DFT results

With GGA-PBEsol, we obtain for an atomic O adsorbate on the (111)-oriented surface of Al (aluminium) (Fm-3m, No. 225) (O adsorbed at the close-packed B step (triangular microfacet) of unreconstructed stepped (332) with 13.1 Å wide terraces, coordinated to 2 edge Al, one adsorbate every 8.5 Å along the step) (remark: not checked against measurements; on a coarse k-mesh; may be a saddle) an energy relative to the most stable step site of 0.27 eV.
Calculations on an atomic O adsorbate on the (110)-oriented surface of W (wolfram) (Im-3m, No. 229) (unreconstructed vicinal (5 4 -1) surface, steps along [1-11], terrace width 11.6 Å, one O per 8.2 Å of step length, O at a step site, bound to 2 step-edge and 1 terrace W atoms) with GGA-PBEsol (remark: not checked against measurements; on a coarse k-mesh; may be a saddle) yield an energy relative to the most stable step site of 0.26 eV.